First-principles data

When C8H10Ag2N6O4S (C2/c) is calculated with r²SCAN+rVV10, the calculated E_gap is 2.4 eV.
We ran HSE06 hybrid DFT on PbYAgF6 (P-31c) and found that its calculated E_gap is 5.1 eV.
We ran HSE06 hybrid DFT on CsUOsO6 (Imma) and found that its calculated E_gap is 1.7 eV.
When Na3Al(HPO4)(PO4)(OH) (C2/m) is calculated with HSE06 hybrid DFT, the calculated E_gap is 6.5 eV.